1. Cd2HgSe2Te(010) slab (Cm), 4.4-Å-thick slab: r2SCAN meta-GGA ionization energy 5.71 eV
2. K2MnCl4Br2(101) slab (I4/mmm), 17.0-Å-thick slab: r2SCAN meta-GGA ionization energy 6.67 eV